Crystal & Case & Method & Remark & net spin magnetization summed over all Pd sites [electrons] & net spin magnetization summed over all Si sites [electrons] \\
\hline
Si-I & Pd$_{\mathrm{Si}}$, charge state -1, total spin 1/2, approximate point group C1 & PBEsol on HSE06 geometries & not the lowest state that a search found; the ground state is unsure & 0.14 & 0.86 \\